- ScMo6S8 [R-3]: r²SCAN calculated Eg 0.0 eV; vs lab value: band gap = 0 eV (Chevrel phase, a metal, no gap)
- RbAgZrSe2S [P2_1/m, monoclinic]: r2SCAN+rVV10 splitting of the top two valence bands 0.53 eV
- Sc8RhAu2 [C2/m, monoclinic]: r²SCAN electronic density of states at the Fermi level N(EF) 0.38 per eV per atom
- CrSbSe [P2_13, cubic]: r²SCAN modulus of rigidity 49.8 GPa, elastic modulus 122 GPa, ν 0.23, ρ 6.39 g/cm³, bulk modulus 74.6 GPa, universal anisotropy index (5G_V/GR + KV/KR − 6) 0.12
- Ba2BrCl3 [P-4m2]: r2SCAN+rVV10 E_hull 46 meV atom⁻¹, energy of cohesion 4.53 eV/atom, ρ 3.79 g/cm³
- Sr2BiSbS5 [Cmc2_1, orthorhombic]: r2SCAN+rVV10 calculated smallest direct band-gap energy Eg,dir 0.66 eV, calculated energy gap including spin-orbit interaction 0.00 eV
- PdAg4Au4 [I4/mmm, tetragonal]: r²SCAN DOS at EF with SOC 0.25 per eV per atom
- AcHSe [P63/mmc]: r²SCAN splitting of the top two valence bands 0.00 eV
- Au3Sn2Bi3 [Cmcm, orthorhombic]: r2SCAN+rVV10 Sn-site Vzz -9.06 ×10²¹ V/m², asymmetry parameter of the electric field gradient at Sn 0.70
- K2MgSi4O10 [P-1, triclinic]: r²SCAN effective hole mass along a direction 5 degrees from the crystallographic b axis 7.2 m₀
- Tl2ScNpS4 [P2/m, monoclinic]: r2SCAN+rVV10 shifted to the HSE06 gap n (E ∥ b, λ = 589 nm) 2.95, refractive index at 589 nm for light polarized nearly perpendicular to the ab plane 3.16, refractive index at 589 nm in a direction 7° from the a axis 3.68
- NpCo2 [R3m, rhombohedral]: r²SCAN maximum spin moment within an atomic sphere 3.33 Bohr magnetons, stabilization energy of the best altermagnetic state over the best competing magnetic state -85 meV per magnetic atom; vs lab value: NpCo2 (cubic Laves phase (MgCu2 type), Fd-3m): ordered moment = 0.5 μB (for Np, neutron diffraction or Mössbauer)
- PbHgI2 [R3m, rhombohedral]: r2SCAN+rVV10 occupation n_6s per Pb atom 2.0, centroid of the occupied Pb 6s PDOS (E_VBM = 0) -7.49 eV, occupation n_6p per Pb atom 1.6, occupation n_5d per Hg atom 10, centroid of the occupied Hg 5d PDOS (E_VBM = 0) -4.53 eV, occupation n_5p per I atom 5.2
- Na2LuMoO4(PO4) [Ibca]: r²SCAN electron band mass 4.50 m₀
- Mg2TaNb2O8 [P-1]: r²SCAN bulk modulus divided by modulus of rigidity 2.01, longitudinal elastic wave velocity (vl) 6.90 km s⁻¹, transverse speed of sound 3.77 km s⁻¹, mean sound velocity vm 4.21 km s⁻¹, TD 559 K, minimum lattice thermal conductivity κ_min 1.6 W m-1 K-1
- CaNiPuS3 [Cmcm, orthorhombic]: r²SCAN dNN(Ni–S) 2.28 Å, dNN(Pu–S) 2.74 Å, dNN(Ca–S) 2.85 Å